First-principles data

When ordered Ge0.5Si0.5O2 [Imm2] is calculated with SevenNet-0+D3(BJ) (machine-learned potential), the energy relative to the P-421m ordering is 4.042 meV atom⁻¹.